Calculated properties

compound & system & theory & remark & isotropic ¹¹⁹Sn hyperfine coupling a [MHz] & axial ¹¹⁹Sn hyperfine coupling b (A∥ = a + 2b) [MHz] \\
\hline
tetragonal rutile SnO$_{2}$ & pair made of a Nb atom occupying a Sn lattice site and a Zn atom occupying a Sn lattice site (NbSn–ZnSn), charge +1, spin 1, about C1 symmetry, nucleus: Sn with 6 O at 2.01 to 2.17 Å, 2.17 Å from the atom with the most spin, mean of 2 alike & r²SCAN on HSE06 geometries & the isotropic part lacks core polarization & 77.8 & 2.92 \\